First-principles data

crystal & symmetry & theory & result \\
\hline
SrCaPbCl₆ & P4₂nm & r²SCAN+rVV10 & electrons per atom (filled shells, Pb 6s) 2.0; band centre from the valence band top (filled shells, Pb 6s) -5.56 eV; electrons per atom (filled shells, Pb 6p) 1.2; electrons per atom (filled shells, Cl 3p) 5.7; band centre from the valence band top (filled shells, Cl 3p) -1.56 eV \\
AsCl₃ (arsenous chloride) & P2₁2₁2₁ & r²SCAN+rVV10 & electrons per atom (filled shells, As 4s) 1.8; band centre from the valence band top (filled shells, As 4s) -9.14 eV; electrons per atom (filled shells, As 4p) 2.4; electrons per atom (filled shells, Cl 3p) 5.3; band centre from the valence band top (filled shells, Cl 3p) -1.89 eV \\
CePtIn₄ & Cmcm & r²SCAN & electrons per atom (filled shells, In 5s) 1.1; band centre from the Fermi level (filled shells, In 5s) -5.75 eV; electrons per atom (filled shells, In 5p) 2.0; band centre from the Fermi level (filled shells, In 5p) -3.25 eV \\
VO(SeO₃)·H₂O & P-1 & r²SCAN+U+rVV10 & electrons per atom (filled shells, V 3d) 3.0; band centre from the valence band top (filled shells, V 3d) -3.03 eV; electrons per atom (filled shells, H 1s) 0.3; band centre from the valence band top (filled shells, H 1s) -8.03 eV; electrons per atom (filled shells, Se 4p) 2.0; band centre from the valence band top (filled shells, Se 4p) -6.02 eV \\